Formula	Case	Functional	Remark	Result
thermal ALD of NiSi on Ni/Si-terminated NiSi(010) (axes b < a < c) from Ni(Me-amd)2, then SiHCl3, then H2	doses: 10 Pa for 2 s then 100 Pa for 10 s then 100 Pa for 10 s, with 5 s purges, Me-amd: N,N'-dimethylacetamidinate	a mean-field microkinetic model on r2SCAN+rVV10//rev-vdW-DF2 (worse than guessing on published processes)	this model missed its lab check; growth from the precursor alone may be false; the precursor already loosens a ligand as it lands; the model has no sink for the precursor's carbon, so any that stays limits growth; saturation is unsure, as dense layers rebuild the surface; no growth of NiSi, with solid Si3N4 favoured; that may be false, as this functional puts deposition too far uphill	net growth per cycle of nickel at a deposition temperature of 100 °C 0.035 atoms/nm²; net growth per cycle of silicon at a deposition temperature of 100 °C 0.018 atoms/nm²
Ni deposition on an Ni(111) substrate by thermal ALD with sequential exposures to NiCl2 and then NH3	doses: 10 Pa for 2 s then 100 Pa for 10 s, with 5 s purges	a mean-field microkinetic model on r2SCAN+rVV10//rev-vdW-DF2 (worse than guessing on published processes)	this model missed its lab check; growth may be false or begin too cold, as the functionals may put it too far downhill; saturation is unsure, as dense layers rebuild the surface; self-limited growth	net growth per cycle of nickel at a deposition temperature of 400 °C 0.88 atoms/nm²